Compound, Case, Theory, Remark, Result
"hydroxylated monoclinic HfO2(001), with 7.6 bridging OH per nm²", "C atom (in C11H24HfN3; bonded to H, 2 C and Hf; one of 5 alike) of reacted HfCp(NMe2)3 (turned into C11H24HfN3 (with H from the slab, on Hf and O)), coverage 0.95 per nm²", PBEsol ΔSCF on r2SCAN+rVV10 geometries, not checked against measurements; other products may be lower, "ΔEB(C 1s) vs. C bonded to H, 2 C and Hf in HfCp(NMe2)3(g) 0.04 eV"
"amorphous SiO₂ after drying, with 1.4 free OH/nm² and exposed, strained Si centers", "C atom (bonded to 2 H, C and Al; one of 3 alike) of intact adsorbed AlEt3, coverage 0.69 per nm²", r2SCAN ΔSCF on r2SCAN+rVV10 geometries, "not checked against measurements; one small patch, and a learned potential made the glass; the surface is metastable, as it has a lower form; at best metastable, as a reacted form is lower", "ΔEB(C 1s) with C bonded to 2 H, C and Al in gas-phase AlEt3 as zero -1.13 eV; ΔBE_initial(C 1s) vs. C bonded to 2 H, C and Al in gaseous triethylaluminum -0.43 eV; screening part of the C 1s shift with respect to C bonded to 2 H, C and Al in gaseous triethylaluminium -0.70 eV"